DFT results

[LAK with a full core hole on r²SCAN geometries] InGaZnO4 in the amorphous phase, mean spectrum of 8 random O atoms, defect-free, quenched sample 5, 1 eV broadening, energy scale calibrated to ZnO's measured peak (remark: such values missed their lab check; a learned potential made the glass): X-ray absorption onset E_onset at the O K edge (0.25 Mb criterion) = 532.10 eV, center of gravity of the O K-edge absorption from 528 to 548 eV = 538.48 eV, O K-edge XAS peak position (1st of 2 peaks) = 534.5 eV, energy of the 2nd of 2 peaks in the O K-edge XANES = 538.1 eV